{"formula": "HfVP3O12", "sg": "R3c, rhombohedral", "xc": "r²SCAN", "mean Hf Bader volume [Å³]": 9.8, "mean V Bader volume [Å³]": 6.3, "mean P Bader volume [Å³]": 2.8, "mean O Bader volume [Å³]": 16.2}
{"formula": "C10H12Br4Cl2CuN2O", "sg": "P-1, triclinic", "xc": "r2SCAN+rVV10", "mean Cl Bader volume [Å³]": 29.1}
{"formula": "AuNb4Ta4", "sg": "I4/mmm, tetragonal", "xc": "r²SCAN", "mean Ta Bader volume [Å³]": 17.7, "mean Nb Bader volume [Å³]": 17.0, "mean Au Bader volume [Å³]": 22.4}
{"formula": "CsRbTl2Cl4", "sg": "P2/m", "xc": "r2SCAN+rVV10", "mean Cs Bader volume [Å³]": 37.9, "mean Rb Bader volume [Å³]": 29.2, "mean Tl Bader volume [Å³]": 33.4, "mean Cl Bader volume [Å³]": 36.1}
{"formula": "PtPd3V2", "sg": "Pmm2, orthorhombic", "xc": "r²SCAN", "mean V Bader volume [Å³]": 10.1, "mean Pd Bader volume [Å³]": 16.1, "mean Pt Bader volume [Å³]": 18.1}
{"formula": "CrRh3Ir12", "sg": "P4/mmm", "xc": "r²SCAN", "mean Cr Bader volume [Å³]": 8.7, "mean Rh Bader volume [Å³]": 12.7, "mean Ir Bader volume [Å³]": 14.8}
{"formula": "Y2Sc4C3Bi3", "sg": "C2/c, monoclinic", "xc": "r²SCAN", "mean Y Bader volume [Å³]": 15.5, "mean Sc Bader volume [Å³]": 11.2, "mean C Bader volume [Å³]": 19.9, "mean Bi Bader volume [Å³]": 35.3}
{"formula": "IrMg3La3", "sg": "Fd-3m, cubic", "xc": "r²SCAN", "mean La Bader volume [Å³]": 28.5, "mean Mg Bader volume [Å³]": 29.9, "mean Ir Bader volume [Å³]": 35.8}
{"formula": "MnBiCa2O6", "sg": "P2_1/m, monoclinic", "xc": "r2SCAN+U", "mean Ca Bader volume [Å³]": 11.6, "mean Bi Bader volume [Å³]": 12.2, "mean Mn Bader volume [Å³]": 8.3, "mean O Bader volume [Å³]": 13.5}
{"formula": "FrCl5", "sg": "C2/m, monoclinic", "xc": "r2SCAN+rVV10", "mean Fr Bader volume [Å³]": 42.7, "mean Cl Bader volume [Å³]": 28.4}
{"formula": "CaZn4", "sg": "Cmcm", "xc": "r²SCAN", "mean Ca Bader volume [Å³]": 14.6, "mean Zn Bader volume [Å³]": 19.6}
{"formula": "Ca2Pt3AgSi4", "sg": "P-4m2", "xc": "r²SCAN", "mean Ca Bader volume [Å³]": 13.1, "mean Pt Bader volume [Å³]": 25.9, "mean Ag Bader volume [Å³]": 18.8, "mean Si Bader volume [Å³]": 13.7}
{"formula": "Zn2Pd3Ba3", "sg": "Cmcm, orthorhombic", "xc": "r²SCAN", "mean Ba Bader volume [Å³]": 28.5, "mean Pd Bader volume [Å³]": 29.4, "mean Zn Bader volume [Å³]": 19.0}
{"formula": "ZnCaPF", "sg": "P4/nmm, tetragonal", "xc": "r²SCAN", "mean Ca Bader volume [Å³]": 12.5, "mean Zn Bader volume [Å³]": 12.8, "mean P Bader volume [Å³]": 27.0, "mean F Bader volume [Å³]": 13.1}
{"formula": "C8H8CuN2O6", "sg": "P2_1/c, monoclinic", "xc": "r2SCAN+rVV10", "mean N Bader volume [Å³]": 21.3, "mean H Bader volume [Å³]": 4.7, "mean Cu Bader volume [Å³]": 9.5, "mean C Bader volume [Å³]": 7.4, "mean O Bader volume [Å³]": 15.3}
{"formula": "BaSrAg2O4", "sg": "I4/mmm", "xc": "r²SCAN", "mean Ag Bader volume [Å³]": 17.4, "mean Ba Bader volume [Å³]": 21.5, "mean Sr Bader volume [Å³]": 17.0, "mean O Bader volume [Å³]": 13.3}
{"formula": "Sb3AsS6", "sg": "Pmc2_1, orthorhombic", "xc": "r2SCAN+rVV10", "mean Sb Bader volume [Å³]": 21.5, "mean As Bader volume [Å³]": 18.7, "mean S Bader volume [Å³]": 26.1}
{"formula": "SnZn2Au4Ca", "sg": "R-3m, rhombohedral", "xc": "r²SCAN", "mean Ca Bader volume [Å³]": 13.8, "mean Au Bader volume [Å³]": 24.9, "mean Zn Bader volume [Å³]": 14.2, "mean Sn Bader volume [Å³]": 20.6}
{"formula": "Zn2AlCr3Se8", "sg": "R-3m", "xc": "r²SCAN", "mean Zn Bader volume [Å³]": 15.0, "mean Al Bader volume [Å³]": 5.4, "mean Cr Bader volume [Å³]": 10.7, "mean Se Bader volume [Å³]": 28.2}
{"formula": "TaAuTl2S4", "sg": "Fddd, orthorhombic", "xc": "r2SCAN+rVV10", "mean Tl Bader volume [Å³]": 30.5, "mean Au Bader volume [Å³]": 24.0, "mean Ta Bader volume [Å³]": 13.4, "mean S Bader volume [Å³]": 28.1}
{"formula": "ZnZr5Ge3", "sg": "P6_3/mcm, hexagonal", "xc": "r²SCAN", "mean Zr Bader volume [Å³]": 15.8, "mean Zn Bader volume [Å³]": 17.8, "mean Ge Bader volume [Å³]": 24.3}
{"formula": "ordered Sr0.5Ca0.5IrN", "sg": "P-4m2, tetragonal", "xc": "r²SCAN", "mean Sr Bader volume [Å³]": 17.5, "mean Ca Bader volume [Å³]": 12.3, "mean Ir Bader volume [Å³]": 25.4, "mean N Bader volume [Å³]": 12.3}
{"formula": "Ni3Co7", "sg": "Amm2, orthorhombic", "xc": "r²SCAN", "mean Co Bader volume [Å³]": 10.6, "mean Ni Bader volume [Å³]": 10.8}
{"formula": "C16H30CrO4P2", "sg": "P-1, triclinic", "xc": "r2SCAN+rVV10", "mean Cr Bader volume [Å³]": 8.4, "mean H Bader volume [Å³]": 6.6, "mean C Bader volume [Å³]": 10.0, "mean P Bader volume [Å³]": 10.5, "mean O Bader volume [Å³]": 19.8}
{"formula": "GaMnCrMo", "sg": "F-43m, cubic", "xc": "r²SCAN", "mean Mo Bader volume [Å³]": 17.9, "mean Cr Bader volume [Å³]": 12.1, "mean Mn Bader volume [Å³]": 12.0, "mean Ga Bader volume [Å³]": 15.7}
{"formula": "KBr·H2O", "sg": "Pmma, orthorhombic", "xc": "r2SCAN+rVV10", "mean K Bader volume [Å³]": 21.8, "mean O Bader volume [Å³]": 22.1, "mean H Bader volume [Å³]": 2.5, "mean Br Bader volume [Å³]": 46.5}
{"formula": "Ir2PrGe2", "sg": "P4/nmm, tetragonal", "xc": "r²SCAN", "mean Pr Bader volume [Å³]": 19.1, "mean Ir Bader volume [Å³]": 22.0, "mean Ge Bader volume [Å³]": 14.5}
{"formula": "CuAgFr2F6", "sg": "I4/mmm, tetragonal", "xc": "r²SCAN", "mean Fr Bader volume [Å³]": 32.7, "mean Ag Bader volume [Å³]": 18.2, "mean Cu Bader volume [Å³]": 7.5, "mean F Bader volume [Å³]": 13.2}
{"formula": "Ga2Ru3Ti", "sg": "P4/mmm, tetragonal", "xc": "r²SCAN", "mean Ti Bader volume [Å³]": 8.8, "mean Ru Bader volume [Å³]": 17.2, "mean Ga Bader volume [Å³]": 11.2}
{"formula": "Zr5Zn2Bi", "sg": "I4/mcm", "xc": "r²SCAN", "mean Zr Bader volume [Å³]": 19.0, "mean Zn Bader volume [Å³]": 22.1, "mean Bi Bader volume [Å³]": 32.8}
{"formula": "GaTi3Hf3Sb2", "sg": "P-62m, hexagonal", "xc": "r²SCAN", "mean Hf Bader volume [Å³]": 17.9, "mean Ti Bader volume [Å³]": 12.8, "mean Ga Bader volume [Å³]": 22.6, "mean Sb Bader volume [Å³]": 30.1}
{"formula": "Ga2VNb3C2", "sg": "P3m1, trigonal", "xc": "r²SCAN", "mean Nb Bader volume [Å³]": 13.6, "mean V Bader volume [Å³]": 9.8, "mean Ga Bader volume [Å³]": 19.0, "mean C Bader volume [Å³]": 11.0}